Simulation summary

At the LDA level, zinc-blende Si0.5Ge0.5 (-0.5% (001) biaxial strain) shows a direction-averaged hole mass m_h (harmonic mean) of 0.167 m_e, an energy difference ΔE with respect to the unstrained lattice of 0.530 meV atom⁻¹ and an average in-plane stress (tensile positive) of -0.833 GPa.
At the PW91 level, sulvanite NbCu3Se4 shows a direction-averaged hole mass m_h (harmonic mean) of 0.636 m_e.